{"formula": "Mg2CdZnO4", "sg": "R-3m, #166", "case": "uniaxially strained by +2% along [0001]", "xc": "DFT (PBEsol)", "volume [Å³ per atom]": 10.4}
{"formula": "AgAuAl2O4", "sg": "P-6m2, #187", "xc": "ωB97X", "calculated band gap [eV]": 6.45}